monoclinic K$_3$Pm$_2$BiSe$_6$ in C2/m / HSE06 (remark: 4f levels left out) / computed band gap with spin-orbit coupling: 2.77 eV / computed least direct gap with spin-orbit coupling: 2.80 eV
LaAuZn4 in Cmcm / r2SCAN / quadrupole coupling size (Au): 118 MHz / highest NQR line (Au): 62.9 MHz
amorphous La2Si2O7, interstitial Cu / HSE06 (remark: this method missed its lab check; a learned potential made the glass) / standard deviation over sites of the vertical level above valence band (charge +2 to +1): 0.36 eV / standard deviation over sites of the vertical level above valence band (charge 0 to +1): 0.90 eV / standard deviation over sites of the vertical level above valence band (charge 0 to -1): 0.59 eV / standard deviation over sites of the vertical level above valence band (charge -1 to 0): 0.77 eV
kappa-Al$_2$O$_3$, Ti substitutional on Al, site 4a at 0.17 0.03 0, in the growth that favours it most / r2SCAN with HSE06 band edges / formation energy with Fermi level at valence band top (charge 0): 0.73 eV
Cs2Na(CO3)2 in R-3m / r2SCAN / elastic constant (C44): 5.5 GPa / elastic constant (C14): 2.5 GPa
tetragonal KClF in I4/mmm / r2SCAN shifted to the HSE06 gap / Abbe number: 25
ScCu$_2$Ga contact on AlGaSb$_2$(001) / r2SCAN / interface energy: 0.02 J/m²
Sm6IrBr10 in P-1 / r2SCAN+rVV10 (remark: 4f levels left out) / energy above hull: 0.0 meV/atom / density: 5.71 g/cm³ / net moment without 4f moments: 0.00 μB per formula unit / formation energy with spin-orbit coupling: -1.872 eV/atom
orthorhombic ScTi$_5$In$_2$ in Amm2 / r2SCAN / Curie Weiss temperature: 410 K
cubic YCu$_4$Co$_3$O$_{12}$ in Im-3 / r2SCAN+U / field gradient Vzz (Y): 0.00 ×10²¹ V/m²
tetragonal ScRuIr$_2$B in P4/mmm / r2SCAN / field gradient Vzz (Ru): -5.07 ×10²¹ V/m² / quadrupole coupling size (Ru): 56.4 MHz / highest NQR line (Ru): 16.9 MHz / field gradient Vzz (Ir): -15.8 ×10²¹ V/m²
tetragonal MgCo$_2$NiC in P4/mmm / r2SCAN + SOC / magnetic anisotropy constant: 1.27 MJ/m³ / magnetic anisotropy energy: 0.22 meV per magnetic atom
K3Sr(BO3)2 in P-3m1 / r2SCAN / Curie temperature: 37 K / mean field temperature: 136 K / Curie Weiss temperature: 136 K / magnon bandwidth: 617 meV / spin wave stiffness: 133 meV Å² / exchange stiffness: 0.27 pJ/m
trigonal TlCr(SeO$_4$)$_2$ in P-3 / r2SCAN + SOC / orbital moments (spins along [−0.08 0.08 1], Cr): -0.028 μB / orbital moments (spins along [1 0.03 0.04], Cr): -0.027 μB
monoclinic KAuPTe$_3$ in C2/m, Au-197 Moessbauer spectrometry / r2SCAN+rVV10 / quadrupole splitting (Au): -5.12 mm/s / field gradient Vzz (Au): -48.3 ×10²¹ V/m² / field gradient's asymmetry (Au): 0.05
orthorhombic MgIrAuZn in Pmmm / r2SCAN / field gradient Vzz (Ir): 9.90 ×10²¹ V/m² / field gradient's asymmetry (Ir): 0.50
tetragonal Sc$_4$FeCu$_3$ in P4/mmm / r2SCAN + SOC / magnetic anisotropy constant: -0.29 MJ/m³ / magnetic anisotropy energy: -0.24 meV per magnetic atom
Sr5Si2P in I4/mcm / r2SCAN / computed band gap: 0.41 eV
monoclinic Cs$_4$RuO$_5$ in C2 / r2SCAN shifted to the HSE06 gap / birefringence at 589 nm: 0.196
monoclinic LiAuF$_4$ in C2/c, F vacancy, site 8f at 0.13 0.34 0.18 / DD-RSH-CAM / transition level above valence band (0/-1): 6.17 eV / transition level below conduction band (0/-1): 1.86 eV
Mg6NiCoO8 in P4/mmm / r2SCAN / magnon bandwidth: 120 meV / fastest magnon speed: 25 km/s / slowest magnon speed: 0.91 km/s
samsonite (Ag$_4$MnSb$_2$S$_6$) / r2SCAN + SOC / magnetic anisotropy constant: 0.0075 MJ/m³ / magnetic anisotropy energy: 0.013 meV per magnetic atom
In$_x$Al$_{1-x}$N (x = 0.25)/Al$_x$Ga$_{1-x}$N (x = 0.3125) heterojunction, coherently strained to (10−10)-oriented GaN / HSE06 + SOC (remark: the electron barrier from the first layer into the second missed its lab check) / electron barrier from the first layer into the second: 0.300 eV
tetragonal FeCo$_5$Ga$_4$ in P4/mmm / r2SCAN + SOC / magnetic anisotropy constant: -0.25 MJ/m³ / magnetic anisotropy energy: -0.031 meV per magnetic atom